Simulation summary

With PBEsol, we obtain for the (100) surface of CaRhBi in Pnma (3.6 Å film) an ionization potential (IP) of 3.5 eV.

Calculations on the (11-20) surface of In5N2As2Sb in R3m (8.0 Å film) with vdW-DF2 yield an ionization potential (IP) of 5.0 eV.

Calculations on the (010) surface of LuSeO3F in No. 11 (13.8 Å thick film) with HSE06 yield an ionization potential (IP) of 7.6 eV.

With LDA, we obtain for the (100) surface of CaPtH4 in No. 71 (11.6 Å thick film) an ionization potential (IP) of 5.4 eV.

With PBEsol+D3(BJ), we obtain for the (101) surface of Sr3Al2O6 in I4/mmm (11.0 Å film) an ionization potential (IP) of 4.5 eV.

Calculations on the (100) surface of BaSrCdAs2 in No. 36 (4.5 Å thick film) with PBEsol yield an ionization potential (IP) of 2.6 eV.

Calculations on the (110) surface of Sr2SbBr in No. 141 (9.2 Å thick film) with HISS+SOC yield an ionization potential (IP) of 3.9 eV.

Calculations on a two-dimensional crystal of PtSnMoS6 in No. 149 (layer count 3) with r²SCAN (remark: doubtful: the cells may differ in a second way, such as a distortion that only some of them made, so their differences needn't come from the stated change) yield an ionization potential (IP) of 5.9 eV.

With HSE12+SOC, we obtain for the (100) surface of Li2TlAsS4 in No. 121 (6.6 Å thick film) an ionization potential (IP) of 6.8 eV.

Calculations on the (010) surface of HfTi2GeO8 in No. 71 (9.7 Å thick film) with HSE06 yield an ionization potential (IP) of 8.4 eV.

Calculations on the (110) surface of Rb2PdF3Br in No. 38 (3.6 Å thick film) with r²SCAN+rVV10 (remark: doubtful: the cells may differ in a second way, such as a distortion that only some of them made, so their differences needn't come from the stated change) yield an ionization potential (IP) of 5.3 eV.

Calculations on the (100) surface of GaO in Immm (9.8 Å film) with r²SCAN yield an ionization potential (IP) of 4.9 eV.

Calculations on a thin (100)-oriented layer of AgZnVO4 (thickness ~8 Å, S replacing the outermost O atoms) with LDA yield an ionization potential (IP) of 6.5 eV.

With r²SCAN, we obtain for the (11-20) surface of ZnTe in No. 181 (5.0 Å thick film) an ionization potential (IP) of 5.1 eV. As measured, ZnTe (cubic) has an ionisation energy of 5.76 eV (298 K, photoelectric threshold).

With LAK, we obtain for the (10-10) surface of NaN3 in No. 166 (6.3 Å thick film) an ionization potential (IP) of 5.4 eV.

Calculations on the (11-20) surface of MgCd4S5 in No. 160 (6.2 Å thick film) with r²SCAN yield an ionization potential (IP) of 6.2 eV.

With LDA, we obtain for the (100) surface of Mg2HgZn2Te5 in No. 44 (8.9 Å thick film) an ionization potential (IP) of 5.6 eV.

Calculations on a two-dimensional crystal of NbS2Br2 in No. 12 (number of layers: 1) with r²SCAN+D3(BJ) yield an ionization potential (IP) of 5.9 eV.

Calculations on a two-dimensional crystal of HfSnPtSe6 with rev-vdW-DF2 yield an ionization potential (IP) of 5.9 eV.

With PBEsol, we obtain for the (001) surface of SrY2F8 in No. 5 (15.4 Å thick film) an ionization potential (IP) of 8.0 eV.

With r²SCAN+D3(BJ)-ATM, we obtain for the (100) surface of ScIn3GaN5 in Imm2 (5.2 Å film) (remark: doubtful: the cells may differ in a second way, such as a distortion that only some of them made, so their differences needn't come from the stated change) an ionization potential (IP) of 4.4 eV.

With HSE06, we obtain for the (10-10) surface of CsMgI3 in No. 194 (21.1 Å thick film) an ionization potential (IP) of 5.9 eV.

Calculations on a two-dimensional crystal of Sn2PtS6 in No. 12 (number of layers: 1) with r²SCAN+D3(BJ)-ATM yield an ionization potential (IP) of 6.6 eV.

With PBEsol, we obtain for the (11-20) surface of CsCaInBr6 in No. 149 (7.2 Å thick film) an ionization potential (IP) of 6.8 eV.